According to r2SCAN, Ge_Si-Cl_i in silicon (charge +1, C1 symmetry, atom: the defect's Cl, with 2 Si as neighbours) (remark: may depend on the cell's size and k-points) has a largest eigenvalue of the on-site force-constant matrix (all other atoms held fixed) of 21.5 eV/Å², a self-force constant along the middle principal axis with the rest of the lattice frozen of 6.82 eV/Å² and a self-force constant along the softest principal axis with the rest of the lattice frozen of 0.93 eV/Å².
At the r2SCAN level, Si_i in beta-silicon nitride (charge +1, S6 symmetry, atom: the defect's Si, with 6 N and 6 Si as neighbours) shows a largest eigenvalue of the on-site force-constant matrix (all other atoms held fixed) of 4.50 eV/Å², a self-force constant along the middle principal axis with the rest of the lattice frozen of 4.43 eV/Å² and a self-force constant along the softest principal axis with the rest of the lattice frozen of 1.24 eV/Å².
According to r2SCAN, N_O in monoclinic hafnia (P21/c, No. 14) (charge +2, at a 3-fold site of O, C1 symmetry, atom: the defect's N, with 1 O and 2 Hf as neighbours) has a largest eigenvalue of the on-site force-constant matrix (all other atoms held fixed) of 30.0 eV/Å², a self-force constant along the middle principal axis with the rest of the lattice frozen of 17.5 eV/Å² and a self-force constant along the softest principal axis with the rest of the lattice frozen of 6.21 eV/Å².
At the r2SCAN level, As_Si-B_Si in quartz (silicon dioxide) (P3221, No. 154) (charge 0, C1 symmetry, atom: the defect's B, with 4 O as neighbours) (remark: the structure may be metastable in r2SCAN) shows a largest eigenvalue of the on-site force-constant matrix (all other atoms held fixed) of 39.4 eV/Å², a self-force constant along the middle principal axis with the rest of the lattice frozen of 36.8 eV/Å² and a self-force constant along the softest principal axis with the rest of the lattice frozen of 9.77 eV/Å².
According to r2SCAN, O_C-Si_C in 4H-silicon carbide (4H polytype, charge 0, C1 symmetry, atom: the defect's O, with 2 Si as neighbours) has a largest eigenvalue of the on-site force-constant matrix (all other atoms held fixed) of 40.0 eV/Å², a self-force constant along the middle principal axis with the rest of the lattice frozen of 10.4 eV/Å² and a self-force constant along the softest principal axis with the rest of the lattice frozen of 6.40 eV/Å².